optB88-vdW gives Sc2InAlGa2N6 (space group Pm, No. 6) (remark: doubtful: it includes the strain energy of another functional's geometry) a Sc2InGa3N6–Sc2InAl3N6 mixing energy (Pm endmembers as reference) of 8.81 meV atom⁻¹.